formula & symmetry & method & density [g/cm³] & energy above competing phases [meV/atom] & cohesive energy [eV/atom] \\
\hline
Mg$_{2}$NbN$_{3}$ & C2/c & r²SCAN & 4.14 & -165 & 5.28 \\